First-principles data

tetragonal Al3 In1 P4 (P-4m2, no. 115), neutral In-on-Al antisite defect (site 2 of 4), 32-atom simulation cell, with respect to the elemental phases / DFT (PBEsol) / energy of formation: 0.83 eV
orthorhombic La2 Pd1 Si3 (Fmmm, no. 69), La-site Ba (next to 4 Pd and 8 Si), 1 in every 8 substituted / DFT (r2SCAN) / lattice constant a: 8.349 Å / unit-cell edge length b: 8.919 Å / unit-cell edge length c: 14.46 Å / doped-site bond distance d_avg, averaged over the 12 nearest neighbours: 3.342 Å / relative variation of the volume per atom: 1.643 %
Zr6RhSn (Pm-3), neutral Zr-on-Sn antisite, 32-atom cell, from the pure elements / DFT (PBEsol) / energy of formation: 2.03 eV
NiAl2O4 (I41/amd), Fe substituting for Al, 1 in 8 / hybrid DFT (HSE06) (remark: doubtful: the cell isn't fully relaxed) / total magnetic moment per cell: 9 μB / largest on-site spin moment: 1.736 μB